| crystal | case | functional | remark | ¹¹⁵In quadrupole coupling C_Q (eQV_zz/h) [MHz] |
|---|---|---|---|---|
| amorphous phase of InGaZnO4 (270 K/ps quench) | In atom (bonded to 5 O; to 6 O without the defect; 2.79 Å from the defect) at an O vacancy holding one H (charge +1; as H on metal; the missing O was bonded to 2 In, 1 Ga and 1 Zn; nearest metals In at 2.0 Å, Zn at 2.2 Å, In at 2.8 Å, Ga at 3.3 Å and Ga at 3.5 Å) | HSE06 on r²SCAN geometries | such values missed their lab check, which had only other elements; a learned potential made the glass; includes a lasting rearrangement of the glass | -129 |